According to PET-OMAD-S (machine-learned potential), half-Heusler MgAuSn in No. 216 (remark: without LO-TO splitting) has a maximum zone-center phonon frequency (no LO-TO splitting) of 212 cm-1.
At the GGA-PBEsol level, ScAlRh2 in No. 123 (remark: doubtful: the cell and its end members may not have kept one structure) shows a ΔH_mix relative to ScRh3 (Pm-3m) and ScAl3 (Pm-3m) of -513.3 meV atom⁻¹.
According to LDA, B2 PdCu in Pm-3m has a mean carrier speed at the Fermi energy of 3.724 10⁵ m/s.
When unstrained ZrNi2Ga (L2_1 Heusler, Fm-3m) is measured, the band gap is 0 eV (a metal, no gap). According to GGA-PBEsol, ZrNi2Ga in No. 225 (at the lattice parameters of TiNi2Ga) has a calculated energy gap of 0.00 eV.